At the PBEsol level, NaHSe in P2_1/m shows a bulk modulus of 20 GPa.
According to PBEsol, β-MoSi2 has a bulk modulus of 221 GPa. In experiments on MoSi2 (tetragonal, I4/mmm), the bulk modulus is 193.5 GPa (sample density 6.041 g/cm3, about 97% dense).
According to PBEsol, MoW2Zr2Ta in Amm2 has a bulk modulus of 186 GPa.
According to PET-OMAD-S (machine-learned potential), AlAgGeO4 in I-4 has a bulk modulus of 76 GPa.